{"compound": "Zr2Ga", "space_group": "I4/mcm", "method": "r2SCAN meta-GGA", "density [g cm⁻³]": 6.86, "energy of cohesion [eV/atom]": 5.27, "DOS at E_F [per eV per atom]": 0.849}
{"compound": "NiAlW2O8", "space_group": "P1", "method": "r²SCAN+U", "density [g cm⁻³]": 7.79, "E_compound − E_competing phases [meV/atom]": 48}